According to DFT-r2SCAN, CsFe2(PO4)2 in I-4 has a net magnetic moment μ of 0.00 μB/atom. According to DFT-r2SCAN, Ge1 La1 Li1 in P$\bar{6}$2m, hexagonal has a net magnetic moment μ of 0.00 μB/atom. According to DFT-HSE06, Cl5 Cs2 Nb1 Se1 in I4mm, tetragonal has a net magnetic moment μ of 0.00 μB/atom. According to DFT-r2SCAN, Te2 Tl1 Y1 in R$\bar{3}$m, rhombohedral has a net magnetic moment μ of 0.00 μB/atom.